Simulation summary

Compound; Symmetry; Case; Method; Remark; Result
transition state 2 of the aqueous-phase In(OH)₂(H₂O)-OIn(OH)₂(H₂O) + H₃PO₄ reaction (In–O scission, cluster model of In₂O₃); -; "3 further explicit waters, etchant at 1 mol/L, a path on which the metal first binds the new group; at this point: In-O forms and H transfer"; ωB97M-V/SMD//B3LYP-D4; -; "In-O Wiberg bond order (bond to the leaving group) 0.34; intrinsic atomic orbital charge on the central In 1.54 e; intrinsic atomic orbital charge on the leaving O -0.90 e; In-O Wiberg bond order (forming bond) 0.21"
YAG (yttrium aluminum garnet); -; K at the Al position, Wyckoff 16a site, 6-fold coordinated by O, mean neighbour distance 1.92 Å; DD-RSH-CAM; a lower state may be missing; "zero phonon line (electron capture at charge -1) 5.26 eV; relaxation energy (electron capture at charge -1) 1.43 eV; mean phonon energy (electron capture at charge -1) 67 meV; lower bound on the Huang Rhys factor (electron capture at charge -1) 21.2; classical barrier to nonradiative capture (electron capture at charge -1) 2.58 eV; emission peak if radiative (electron capture at charge -1) 3.84 eV"
Ir(111), with a quarter layer of O in fcc hollows (2×2); -; "C atom (in C7H9Ru; bonded to 3 H and C) of the adsorbed product of the step Ru(EtCp)2 → Ru(EtCp)* + EtCp*, coverage 0.98 per nm²"; r2SCAN+rVV10; the product may have lower forms; "bond length C-H 1.09 Å; bond length C-C 1.52 Å; height above the adsorbate-free surface's top heavy atom 2.8 Å"
indium(III) phosphide; -; In-on-P antisite, charge +3, spin 1/2, about Cs symmetry, nucleus: P with 4 In at 2.56 to 2.60 Å, 3.31 Å from the atom with the most spin, mean of 2 alike; r2SCAN on HSE06 geometries; "this charge is never the stable one; the isotropic part lacks core polarization"; "isotropic ³¹P hyperfine coupling a 127 MHz; axial ³¹P hyperfine coupling b (A∥ = a + 2b) 25.6 MHz"
PH₃* on m-ZrO₂(001) fluorinated with 7.5 bridging F per nm²; -; adsorbed without dissociation, 0.93/nm²; HSE06-D3//r2SCAN+rVV10; not checked against measurements; adsorption energy (negative if bound) -0.88 eV
NbAl3; I4/mmm; Ga on Al's site, the lowest of the inequivalent sites; r²SCAN; not checked against measurements; solution energy (against bulk Ga and bulk Al) 0.09 eV
overall reaction 5 Ti(CH₃)Cl₃(g) + 24 SiH₂Cl₂(g) → Ti₅Si₃(s) + 21 SiHCl₃(g) + 11 H₂(g) + 5 CH₄(g); -; -; r2SCAN+rVV10//rev-vdW-DF2; this method missed its lab check, putting depositions too far uphill; "electronic reaction energy -4.76 eV; reaction free energy with each gas at 1 bar (200 °C) -6.96 eV; reaction free energy with each gas at 1 bar (300 °C) -7.42 eV; reaction free energy with each gas at 1 bar (400 °C) -7.89 eV"
defect-free freestanding 1H-WS₂ monolayer with one B atom on it; -; -; RPBE-D3(0) on r2SCAN+rVV10 geometries; "barely checked against measurements; a lower state that displaces an atom of the sheet isn't counted"; binding energy (at its deepest site, against the free atom, positive if bound) 2.03 eV
a-In-Ga-O (cation ratio In:Ga = 2:1); -; "O atom (bonded to 2 In and 1 Ga; 3.64 Å from the defect) at an O vacancy (charge +2; the missing O was bonded to 1 In and 2 Ga; nearest metals Ga at 2.1 Å, Ga at 2.2 Å, In at 2.3 Å, Ga at 3.2 Å and In at 3.5 Å)"; r²SCAN; "such values missed their lab check; a learned potential made the glass"; "quadrupole coupling C_Q of ¹⁷O -2.87 MHz; field-gradient asymmetry η 0.82"
α-cristobalite SiO2(101) with 4.9 single silanols per nm²; -; etch step (*O)3Si(OH) + HF(g) + HF(g) → (*O)3SiF + HF(g) + H2O(g) (HF replacing OH, with a second HF as the proton's relay), 1.63 nm² cell; ωB97M-V//r2SCAN+rVV10; not checked against measurements; co-adsorption energy of both molecules before reaction (negative if bound) -1.20 eV
rhombohedral BTO; R3m; La at the Ba position; r²SCAN; -; Bader charge of the La atom (defect charge +1) 2.20 e
adsorbate-free Rh(111); -; "band of the C-H stretch of CH2 bonded to C and two Rh (the lower in wavenumber of 2 such; one mode per cell) at the reacting site before the step Et* + H* → C2H6 (earlier: C2H6 dissociates at a bond to H), lateral cell size 1.0 nm²"; PBEsol; such values missed their lab check in r2SCAN+rVV10; harmonic wavenumber 2157 cm-1
bulk BAs (F-43m) in which Ge substitutes for 6.25% of the B (N_Ge = 2.3×10²¹ cm⁻³); -; neutral dopants on a regular lattice, r2SCAN cell of the dopant-free crystal, SOC off; LAK on r2SCAN geometries; the same calculation in HSE06 missed its lab check; "optical effective mass (undoped host with as many electrons in rigid bands) 0.419 m_e; unscreened plasma energy (undoped host with as many electrons in rigid bands) 2.74 eV"
antipolar orthorhombic (Pbca) ZrO2 with Al on 12.5% of the cation sites and W on 6.25% of the cation sites; -; stress-free, one quasi-random Zr26Al4W2O64 cell; HSE06 on r2SCAN+rVV10 geometries; not checked against measurements; computed band gap (counting any defect levels) 3.5 eV
aluminum nitride; -; Ru at the Al position, charge -1, spin 1, about C3v symmetry, nucleus: Al with 4 N at 1.86 to 1.93 Å, 3.21 Å from the atom with the most spin, mean of 3 alike; r2SCAN on HSE06 geometries; "the ground state is unsure; the isotropic part lacks core polarization"; "isotropic ²⁷Al hyperfine coupling a 5.58 MHz; axial ²⁷Al hyperfine coupling b (A∥ = a + 2b) 0.53 MHz"
reaction Ti(N(CH3)2)2Cl2* → Ti(CH3NCH2)(N(CH3)2)Cl2* + H* on Si-terminated C54-TiSi2(111) precovered with 8.8 Cl per nm²; -; simulation cell of 1.36 nm² in the surface plane; harmonic transition-state theory on r2SCAN+rVV10//rev-vdW-DF2; "the same calculation in rev-vdW-DF2 missed its lab check on clean surfaces' barriers; the barrier may be too high, as the path starts above the reactants' lowest state; the surface itself rearranges; counts from the reactant's rearranged layer; the top may be too high, as its layer is in a higher form than the reactant's; the search may have missed a lower arrangement of the layer; may include a further rebuilding of the surface; may be too fast, as any rise to the separated fragments isn't counted"; log10 of the reaction probability per collision from the gas (300 °C, if the layer doesn't block it) -14.7
amorphous Ga-Zn oxide (Ga:Zn = 2:1); -; "Zn atom (bonded to 3 O; to 4 O without the defect; 1.66 Å from the defect) at an O vacancy (charge 0; the missing O was bonded to 2 Ga and 1 Zn; nearest metals Ga at 1.4 Å, Zn at 1.7 Å, Ga at 1.8 Å, Zn at 3.3 Å and Ga at 3.5 Å)"; HSE06 on r2SCAN geometries; "such values missed their lab check; a learned potential made the glass"; quadrupole coupling C_Q of ⁶⁷Zn 14.7 MHz
non-crystalline In–Ga–Zn oxide with [In]:[Ga]:[Zn] = 3:2:1; -; hydroxyl's O at interstitial H (charge +1); LAK ΔSCF on r2SCAN geometries; "a learned potential made the glass; without the cell's charged background, about 0.2 eV higher per unit of positive charge; some sites include a lasting rearrangement of the glass"; "core-level O 1s binding-energy shift (relative to its element's mean in the defect-free film, mean over 32 sites) 1.55 eV; core-level O 1s binding-energy shift (relative to its element's mean in the defect-free film, lowest of 32 sites) 0.88 eV; core-level O 1s binding-energy shift (relative to its element's mean in the defect-free film, highest of 32 sites) 2.34 eV; core-level O 1s binding-energy shift (relative to its element's mean in the defect-free film, mean over the 3 sites where it's bonded to 1 Ga and 1 Zn) 1.79 eV; core-level O 1s binding-energy shift (relative to its element's mean in the defect-free film, mean over the 4 sites where it's bonded to 2 In) 1.25 eV; core-level O 1s binding-energy shift (relative to its element's mean in the defect-free film, mean over the 8 sites where it's bonded to 2 In and 1 Ga) 1.82 eV"
TaN; P-62m; P trapped at a vacancy of N, P next to 5 Ta and 2 N; RPBE on rescaled r2SCAN geometries; "not checked against measurements; the small cell strains the interstitial, raising its energy"; "binding energy of interstitial P to the vacancy (positive if they attract, without zero-point energy) 3.73 eV; binding energy of interstitial P to the vacancy (positive if they attract, with zero-point energy from r2SCAN) 3.73 eV"
a single In adatom on TiN(111), with a full layer of F in the places of the next N; -; -; r2SCAN+rVV10; "this method missed its lab check on barriers; an idealized termination"; hopping diffusion barrier in the easiest direction 0.078 eV
adsorbate-free Mo(110); -; band of the rock of CH3 bonded to C (4 modes per cell) at the reacting site after the step Ru(dmbd)(CO)3 → Ru(dmbd)(CO)2* + CO* (dmbd = 2,3-dimethylbutadiene), lateral cell size 1.1 nm²; r2SCAN+rVV10; "not checked against measurements; the product may have lower forms"; infrared intensity (per cell, field normal to the surface) 12 km/mol
Si on C's site near the interface of nitrided SiO2 on the polar faces of 4H-SiC; -; 3.1 Å into the 4H-SiC from interface 2, the C face, (000-1), of 4H-SiC against nitrided SiO2, at a site bonded to 4 Si, Fermi level at the VBM of 4H-SiC, against Si and graphite; r²SCAN; "one site in one model; not converged with the cell's size; a broken-symmetry spin state; not checked against measurements"; formation energy (charge +2) 3.20 eV
sapphire (aluminum oxide); -; O self-interstitial next to Hf at the Al position, charge 0, spin 1/2, about C1 symmetry, nucleus: O with 2 O at 1.88 to 2.12 Å, 2 Al at 1.89 to 1.91 Å and 1 Hf at 2.08 Å, part of the defect, 1.88 Å from the atom with the most spin; HSE06; this charge is never the stable one; net p spin on the atom (in its PAW sphere) 0.348 electrons
an O vacancy near the interface of monoclinic HfO2(001) on amorphous SiO2; -; 0.8 Å into the monoclinic HfO2 from interface 2; TASK; "one site in one model; a lower state of another sort isn't counted; the same calculation in HSE06 missed its lab check"; transition level above valence band of monoclinic HfO2 (+2/+1) 3.20 eV